PBE0-D3(BJ)//ωB97X-D3(BJ) gives the gas-phase dissociative ionization e⁻ + Si(iBu)Cl2 → Si(iBu)Cl⁺ + Cl + 2 e⁻ (remark: not checked against measurements) a reaction threshold energy from thermochemistry at 0 K of 11.42 eV.
r²SCAN+rVV10 predicts that the band of the antisymmetric deformation of CH3 bonded to C (2 modes per cell) at the reacting site after the step O-H* + ZnEt2 → O-ZnEt* + C2H6 on hydroxylated monoclinic HfO$_{2}$($\bar{1}$11) with terminal and bridging OH densities of 2.3 and 2.3 nm⁻² respectively (computational cell 1.3 nm² in area) (remark: such values missed their lab check in r2SCAN+rVV10; the product may have lower forms) has a harmonic frequency ω of the band's lowest-frequency mode of 1486 cm⁻¹ and a harmonic wave number of the uppermost mode in the band of 1508 cm⁻¹.
DFT (r2SCAN) gives an O atom (bonded to 3 In and 1 Zn; 3.62 Å from the defect) at interstitial H (charge +1; as a hydroxyl; nearest metals Ga at 2.3 Å, In at 2.7 Å, In at 2.8 Å, Ga at 2.8 Å and In at 3.0 Å) in amorphous InGaZnO4 (remark: such values missed their lab check; a learned potential made the glass; the sign means little, as η is near 1) a nuclear quadrupole coupling constant C_Q of ¹⁷O of -1.92 MHz and a quadrupolar asymmetry parameter η$_{Q}$ of 0.97.
hybrid DFT (HSE06) predicts that an oxygen interstitial adjacent to a nitrogen substitutional (O$_{\mathrm{i}}$–N$_{\mathrm{Si}}$) in diamond cubic Si in #227 (charge 0, spin 1/2, about C1 symmetry, nucleus: Si with 4 Si at 2.35 to 2.36 Å, 3.73 Å from the atom with the most spin) (remark: the isotropic part lacks core polarization) has a ²⁹Si isotropic hyperfine coupling constant of -33.4 MHz and a ²⁹Si dipolar hyperfine coupling T (A∥ = a$_{iso}$ + 2T) of -3.92 MHz.
transition-state theory on r²SCAN+rVV10 gives the reaction HfCp(NMe2)3 → Hf(NMe2)3* + C5H5* (HfCp(NMe2)3 = (cyclopentadienyl)tris(dimethylamido)hafnium) on bare Co(0001) (0.84 nm² cell, gas at 10 Pa) (remark: this method missed its lab check on sticking probabilities; crowded by its periodic images; from a constrained structure, not a true saddle; with estimated vibrations) a base-10 logarithm of the Arrhenius A factor for reaction from the adsorbed precursor state in s⁻¹ at 250 °C of 17.3 and a decadic logarithm of the rate coefficient in s⁻¹ for reaction out of the adsorbed state at 250 °C of 7.9.
PBE0-D3(BJ)//ωB97X-D3(BJ) gives the gas-phase dissociative electron attachment e⁻ + AsH(NMe2) → As(NMe2) + H⁻ (remark: not checked against measurements; a ground state's spin is unsure) a reaction threshold energy from thermochemistry at 0 K of 2.27 eV.
DLPNO-CCSD(T)/CBS//B3LYP-D4 plus ωB97M-V/SMD solvation gives the process HF + GeH(GeH$_{3}$)(SiH$_{3}$)$_{2}$ → GeHF(GeH$_{3}$)(SiH$_{3}$) + SiH$_{4}$ in the aqueous phase (1 M undissociated species in pure water, implicit solvent only) (remark: checked against only a few measurements; the continuum hydrates HF too weakly) a Δ$_{r}$G(25 °C) of -16.2 kJ/mol.
r²SCAN+rVV10 gives initially clean InP(110) after adsorption of 8.2 Cl atoms per nm² (periodic surface cell, 1.47 nm² in area) (remark: a rebuilt layer, which a real surface needn't reach; from a provisional projection) an avg. ICOHP (P–In back bonds, intact), before modification, surface P binding 1 added Cl of -5.07 eV and a final-state average ICOHP of the unbroken back bonds to In of surface P atoms having 1 added Cl neighbors of -3.60 eV.
DFT (PBEsol) gives the B step (close-packed, with a triangular microfacet) on the (111) surface of Rh in Fm-3m (unreconstructed, one layer high, from the vicinal (331) surface with terraces 5.4 Å wide) a drop in ledge energy per repeat length on geometry optimization of 86 meV, a number of extra broken bonds per step period relative to the terraces (3.20 Å cutoff) of 2, a translational period parallel to the ledge of 2.67 Å and a step height h of 2.18 Å.
LAK on r²SCAN geometries gives an O atom (bonded to 2 Ga and 1 Zn; 3.67 Å from the defect) at an O vacancy holding one H (charge -1; as H on metal; the missing O was bonded to 3 Ga; nearest metals Ga at 1.3 Å, Ga at 2.0 Å, Ga at 2.4 Å, Ga at 3.0 Å and Ga at 3.5 Å) in amorphous gallium-zinc oxide (5:1 Ga:Zn) (remark: such values missed their lab check; a learned potential made the glass; metals trap two of the electrons, and in HSE06 such forms are almost never as stable as charge +1) a nuclear quadrupole coupling constant C_Q of ¹⁷O of 4.53 MHz.
PW6B95-D3(BJ)//ωB97X-D3(BJ) gives the gas-phase conversion of SiH(CH$_{3}$)$_{3}$ to SiH(CH$_{3}$)$_{2}$(NHNH$_{2}$) via protonolysis by N$_{2}$H$_{4}$ with release of CH$_{4}$ a H(products) − H(reactants) at 298 K of -59.7 kJ/mol.
r²SCAN+rVV10 gives cation–anion codoped Pca2₁ ZrO$_{2}$ (Gd on 3.12% of cation sites, F on 1.56% of anion sites) (zero stress, single Zr$_{31}$GdO$_{63}$F SQS, single domain, axis 1 ∥ long axis, axis 3 ∥ P (fluorite reference)) (remark: not checked against measurements) a second-order elastic constant C44 of 86 GPa, a second-order elastic constant C55 of 87 GPa and a second-order elastic constant C66 of 122 GPa.
ωB97M-V/SMD//B3LYP-D4 predicts that H$_{3}$PO$_{4}$ attack on a Si(OH)$_{3}$-OGe(OH)$_{3}$ cluster representing oxidized SiGe with Si–O bond rupture in aqueous medium (associative attack at 1 molar etchant, with 3 more water molecules included explicitly) (remark: this method missed its lab check) has a gas-phase electronic energy term in the Gibbs free energy barrier ΔG‡ at 25 °C of -122.0 kJ/mol, a continuum solvation correction ΔΔG_solv to the free-energy barrier at 25 °C of 98.4 kJ/mol, a zero-point energy contribution to the Gibbs free energy of activation at 25 °C of 16.3 kJ/mol, a thermal enthalpy contribution to the Gibbs free energy of activation at 25 °C of -8.5 kJ/mol and a -TΔS term in the Gibbs free energy barrier at 25 °C of 77.4 kJ/mol.
binary-encounter-Bethe (BEB) theory on Hartree-Fock orbitals with an ωB97M-V threshold gives gaseous Cu(NH2) (name: amidocopper) (remark: not checked against measurements; Hartree-Fock's electronic state may differ from DFT's) a total electron impact ionisation cross-section at 10 eV of 0.231 Å², a total electron impact ionisation cross-section at 12 eV of 0.583 Å², a total electron impact ionisation cross-section at 15 eV of 1.20 Å², a total electron impact ionisation cross-section at 20 eV of 2.35 Å², a total electron impact ionisation cross-section at 30 eV of 3.90 Å² and a total electron impact ionisation cross-section at 50 eV of 5.41 Å².
PBE0-D3(BJ)/SMD//B3LYP-D4 with no outer waters and a literature proton hydration energy predicts that the aqueous-phase conversion of [As(OH)$_{2}$(H$_{2}$O)]⁺ to [As(OH)$_{3}$] with release of H⁺ (remark: the same calculation in ωB97M-V/SMD missed its lab check; the method's mean absolute error on like measurements is 4.1 log units) has an acid dissociation constant (pKa) at 25 °C of -8.5.
r²SCAN with semicore states predicts that an In atom (bonded to 6 O at 2.13 to 2.30 Å) in amorphous In-Ga-Zn oxide (In:Ga:Zn = 4:2:3) (defect-free, quenched sample 4) (remark: such values missed their lab check, which had only other elements; a learned potential made the glass) has a ¹¹⁵In quadrupole coupling C_Q (eQV_zz/h) of -209 MHz.
transition-state theory on optB88-vdW//r²SCAN+rVV10 predicts that the reaction Ru(tmm)(CO)3 → Ru(tmm)(CO)2* + CO* (Ru(tmm)(CO)3 = tricarbonyl(trimethylenemethane)ruthenium) at a full inhibitor layer of hexanethiol (bound by HexSH → C6H13S* + ½ H2; 5.7 per nm²) on clean Ru(0001) (1.57 nm² periodic slab, gas held at 10 Pa) (remark: not checked against measurements; a higher saddle may lie on the way; a spectator ligand has slipped on or left its metal; the inhibitors move aside, over an unknown barrier; the product can fall back, so it assumes a further step that takes 1 s; with estimated vibrations) has a common logarithm of the net per-site reaction rate in s⁻¹ at 150 °C, competition from other reactions ignored of -33.2, a common logarithm of the net per-site reaction rate in s⁻¹ at 250 °C, competition from other reactions ignored of -29.6 and a common logarithm of the net per-site reaction rate in s⁻¹ at 350 °C, competition from other reactions ignored of -27.1.
RPBE-D3//r²SCAN+rVV10 gives H$_{2}$S(ads) on a-Al$_{2}$O$_{3}$, OH site density 7.2 /nm² (associative (non-dissociative) adsorption at 0.90 nm⁻²) (remark: not checked against measurements; one small patch, and a learned potential made the glass; the surface is metastable, as it has a lower form) an adsorption energy, negative when adsorption is favourable of -0.60 eV.
DFT (r2SCAN) predicts that a lead-on-silicon substitution (Pb$_{\mathrm{Si}}$) in α-quartz SiO$_{2}$ in #154 (ground-state configuration in each charge state) (remark: not checked against measurements) has a relaxation volume of the defect with charge -1, electron chemical potential at the VBM of 28.8 Å3 and a relaxation volume (charge state -1, electron reservoir at the CBM) of 13.9 Å3.
RPBE on r²SCAN+rVV10 geometries predicts that bulk monoclinic (P21/c) ZrO2 (clamped to the polar phase's lattice in its (001) plane, twofold axis a along the polar phase's long axis) (remark: not checked against measurements) has an energy relative to the polar phase at that lattice of -71 meV per formula unit.
harmonic transition-state theory on r²SCAN+rVV10//rev-vdW-DF2 gives cleavage of C$_{2}$H$_{5}$* into CH$_{3}$* and CH$_{2}$* on γ-TiAl(110) terminated by Al (remark: the same calculation in rev-vdW-DF2 missed its lab check on barriers; the slab's lower magnetic state isn't used) a log10(k$_{f}$/s⁻¹) at 200 °C of 1.0, a log10(k$_{f}$/s⁻¹) at 300 °C of 3.0 and a log10(k$_{f}$/s⁻¹) at 400 °C of 4.4.
HSE06 on r²SCAN+rVV10 geometries gives the polar Pca2₁ phase of ZrO$_{2}$ with 6.25 cat.% Y and 6.25 cat.% Nb (stress-free, single Zr$_{28}$Y$_{2}$Nb$_{2}$O$_{64}$ special quasirandom structure, collective polarization reversal through the nonpolar tetragonal intermediate) a computed band-gap energy (at the transition state) of 4.85 eV.
r²SCAN-D4/SMD//B3LYP-D4 with no outer waters gives the aqueous conversion of [RuF3(OH)2(H2O)]⁻ (octahedral, triplet) to [RuF3(OH)2(H2O)]⁻ (octahedral, singlet) (remark: not checked against measurements) a standard Gibbs free energy change at 25 °C of 68.2 kJ/mol.
LDA + Landauer transport predicts that the (22$\bar{4}$1)[1$\bar{1}$00] symmetrical tilt boundary in hexagonal close-packed titanium (remark: the same calculation in r2SCAN missed its lab check; its magnetic state is unsure) has a specific resistance for spin-up electrons of 1.88 fΩ m² and a specific resistance for spin-down electrons of 1.88 fΩ m².